DFT results

HSE06 ΔSCF predicts that a Si atom (bonded to 1 N at 1.63 Å and 3 O at 1.64 to 1.67 Å; 1.6 Å from the defect's centre; 2.2 Å into the amorphous SiO2 from the interface) at an N dangling bond (backed by two Si) (charge -1; 1.8 Å into the amorphous SiO2 from the interface) in a stack of nitrided SiO2 layer on (001)-oriented Si (remark: atoms' shifts narrowly missed their lab check; one small model of the interface; the frozen core made Si's shifts 12% too large in test molecules; includes this model's interface dipole) has a silicon 2p core-electron binding energy relative to its average inside the Si with the defect absent of 1.70 eV.